At the r²SCAN level, Bi replacing Nb in lead niobium fluoride (PbNbF6) (No. 225) (1 out of 4) (remark: doubtful: the cells may differ in a second way, such as a distortion that only some of them made, so their differences needn't come from the stated change) shows a relative change in volume per atom of -0.372 %.
According to HSE, the (110) surface plane of intermetallic LaSc2In3 (No. 123) (10.2 Å thick) has a work function φ of 3.5 eV.
According to GGA-PBEsol, a neutral vacancy on the Hf sublattice (site 1 of 2) in titanium hafnium niobium oxide (TiHf2NbO8) (No. 35) (supercell of 24 atoms) has a DOS near EF (about ±0.4 eV) of 0.335 states/eV per atom, a spin polarization near the Fermi level of -22.21 %, a total magnetic moment per cell of 1.638 μ_B and a maximum atom-resolved spin moment of 0.555 μ_B.
According to HISS, the (11-20) surface plane of intermetallic MgTi5 (No. 187) (4.4 Å thick) has a DOS near EF (about ±0.2 eV) of 0.511 states/eV per atom.